DFT results

formula  functional  remark  reaction energy E_rxn, non-interacting separate adsorbates [eV]
Langmuir–Hinshelwood step Al(CH3)2* + MoCl5* → Al(CH3)2Cl* + MoCl4* on Mo(111)  RPBE//rev-vdW-DF2  this method puts whole depositions too far uphill  -0.67
Cp(ads) + O(ads) → cyclo[CCHCHCHCH](ads) + OH(ads) on the Ru(10-15) surface  r2SCAN+rVV10//rev-vdW-DF2  not checked against measurements  -0.04